First-principles data

A surface Al atom (bonded to 9 Al, and to Pt of the adsorbate; level with the adsorbate-free surface's top heavy atom) beside reacted Pt(MeCp)Me3 (split into C3H9Pt (on Al) and C6H7 (on Al)) on bare Al(111) (coverage 0.91 per nm²) was studied in PBEsol ΔSCF on r2SCAN+rVV10 geometries (remark: its lab check passed, but had no case like this; other products may be lower), where its binding energy of the Al 2p3/2 photoemission line (zero at the Fermi level, calibrated using one measured line) equals 72.74 eV and its Al 2p3/2 BE shift from the substrate signal equals 0.10 eV.
Within PBEsol ΔSCF on r2SCAN+rVV10 geometries, a surface Al atom (bonded to 3 N, and to Cl of the adsorbate; 1.8 Å below the adsorbate-free surface's top heavy atom; one of 2 alike) beside intact adsorbed BCl3 on AlN(0001) with 75% F coverage relative to the top-layer Al sites (θ = 1.00 nm⁻²) (remark: its lab check passed, but had no case like this; the slab has an unscreened polarization field; the slab's own field lowers the top's lines by roughly 0.55 eV against the substrate's; its calibration, in a metal, may not carry over; a bond of the surface opens) is found to have an EB(Al 2p3/2) (adsorbate-free surface E_vac = 0, calibrated to one experimental line) of 80.13 eV.
Within HSE06 ΔSCF on r2SCAN+rVV10 geometries, an Al atom (in a molecule with no bond to the surface; bonded to 3 H and N) of intact adsorbed AlH3(NMe3) on α-cristobalite SiO2(101) with 4.9 single silanols per nm² (coverage 0.61 per nm²) (remark: its lab check passed, but had no case like this; its calibration, in a metal, may not carry over) is found to have an EB(Al 2p3/2) (adsorbate-free surface E_vac = 0, calibrated to one experimental line) of 79.26 eV.
An Al atom (in AlCl2; bonded to 2 Cl, and to 3 Ta of the surface) of the adsorbed product of the step AlCl3 → AlCl2* + Cl* on bare Ta(110) (coverage 0.81 per nm²) was studied in RPBE ΔSCF on r2SCAN+rVV10 geometries (remark: its lab check passed, but had no case like this; its calibration, in a metal, may not carry over; the product may have lower forms), where its binding energy of the Al 2p3/2 photoemission line (zero at the Fermi level, calibrated using one measured line) equals 73.36 eV.
A surface Al atom (bonded to 6 Ni and 3 Al, and to Cl of the adsorbate; 0.1 Å above the adsorbate-free surface's top heavy atom) beside intact adsorbed WOCl4 on pristine NiAl(110) (θ = 1.08 nm⁻²) was studied in RPBE ΔSCF on r2SCAN+rVV10 geometries (remark: its lab check passed, but had no case like this; partly dissociated, with a bond stretched by over 18%; its calibration, in a metal, may not carry over), where its binding energy of the Al 2p3/2 photoemission line (zero at the Fermi level, calibrated using one measured line) equals 72.90 eV.
Within r2SCAN ΔSCF on r2SCAN+rVV10 geometries, an Al atom (in CH3Al; bonded to C, and to 4 W of the surface) of the adsorbed product of the step AlMe2* → AlMe* + Me* (earlier: AlMe3 monomer dissociates at its bond to Me) on adsorbate-free W(110) (θ = 0.88 nm⁻²) (remark: its lab check passed, but had no case like this; its calibration, in a metal, may not carry over; the product may have lower forms) is found to have a binding energy of the Al 2p3/2 photoemission line (zero at the Fermi level, calibrated using one measured line) of 71.81 eV.
Within HSE06 ΔSCF on r2SCAN+rVV10 geometries, an Al atom (in CH3Al; bonded to C, and to 3 O of the surface) of the adsorbed product of the step AlMe2* → AlMe* + Me* (earlier: AlMe3 monomer dissociates at its bond to Me) on clean anatase TiO2(101) (θ = 0.86 nm⁻²) (remark: its lab check passed, but had no case like this; its calibration, in a metal, may not carry over; the product may have lower forms) is found to have an EB(Al 2p3/2) (adsorbate-free surface E_vac = 0, calibrated to one experimental line) of 79.23 eV.
Within RPBE ΔSCF on r2SCAN+rVV10 geometries, an Al atom (in C2H6Al; bonded to 2 C, and to 2 Au of the surface) of the adsorbed product of the step AlMe3 → AlMe2* + Me* on adsorbate-free Au(111) (θ = 0.86 nm⁻²) (remark: its lab check passed, but had no case like this; the real surface's full reconstruction is left out; its calibration, in a metal, may not carry over; the product may have lower forms) is found to have a binding energy of the Al 2p3/2 photoemission line (zero at the Fermi level, calibrated using one measured line) of 72.45 eV.
An Al atom (in CH3Al; bonded to C, and to 3 Rh of the surface) of the adsorbed product of the step AlMe2* → AlMe* + Me* (earlier: AlMe3 monomer dissociates at its bond to Me) on bare Rh(111) (coverage 1.01 per nm²) was studied in RPBE ΔSCF on r2SCAN+rVV10 geometries (remark: its lab check passed, but had no case like this; its calibration, in a metal, may not carry over; the product may have lower forms), where its binding energy of the Al 2p3/2 photoemission line (zero at the Fermi level, calibrated using one measured line) equals 72.23 eV.
A surface Al atom (bonded to 2 F and 3 O; 1.1 Å below the adsorbate-free surface's top heavy atom) beside reacted CH2 (turned into CH2F (with F from the slab, on Al)) on fluorinated α-Al2O3(0001) surface with 15.3 bridging F atoms per nm² (θ = 0.73 nm⁻²) was studied in r2SCAN ΔSCF on r2SCAN+rVV10 geometries (remark: its lab check passed, but had no case like this; its calibration, in a metal, may not carry over; other products may be lower), where its EB(Al 2p3/2) (adsorbate-free surface E_vac = 0, calibrated to one experimental line) equals 81.83 eV.
Within HSE06 ΔSCF on r2SCAN+rVV10 geometries, an Al atom (in C2H6Al; bonded to 2 C, and to 2 O of the surface) of the adsorbed product of the step O-H* + AlMe3 → O-AlMe2* + CH4 on Ge(100)-(2×1) with every dimer capped by one OH and one H, the OH groups aligned on one side of the row (θ = 0.78 nm⁻²) (remark: its lab check passed, but had no case like this; its calibration, in a metal, may not carry over; the product may have lower forms) is found to have an EB(Al 2p3/2) (adsorbate-free surface E_vac = 0, calibrated to one experimental line) of 77.26 eV.
Within RPBE ΔSCF on r2SCAN+rVV10 geometries, an Al atom (bonded to H and 2 C, and to 2 Ru of the surface) of intact adsorbed AlHMe2 on Ru(0001) with 1 ML of H in fcc sites (θ = 0.99 nm⁻²) (remark: its lab check passed, but had no case like this; its calibration, in a metal, may not carry over; a bond of the surface opens) is found to have a binding energy of the Al 2p3/2 photoemission line (zero at the Fermi level, calibrated using one measured line) of 72.51 eV.
Within HSE06 ΔSCF on r2SCAN+rVV10 geometries, an Al atom (bonded to 2 C and Cl, and to O of the surface) of intact adsorbed AlMe2Cl on bare m-HfO2(001) surface (θ = 0.95 nm⁻²) (remark: its lab check passed, but had no case like this; the surface is metastable, as it has a lower form; its calibration, in a metal, may not carry over; a bond of the surface opens) is found to have an EB(Al 2p3/2) (adsorbate-free surface E_vac = 0, calibrated to one experimental line) of 78.56 eV.